First-principles data

Task: estimate the HSE06 result for an adatom of Cu on free-standing monolayer 2H-MoTe2 (remark: the same atoms are lower as another defect; such sites, shapes and spins missed their lab check).
Answer: height of the Cu atom above the outermost atomic plane (q = 0) 1.31 Å, Bader charge on Cu (q = 0) 0.20 e, nearest-neighbour Cu–Te distance in charge state -1 2.50 Å, height of the Cu atom above the outermost atomic plane (q = -1) 1.20 Å and Bader charge on Cu (q = -1) 0.20 e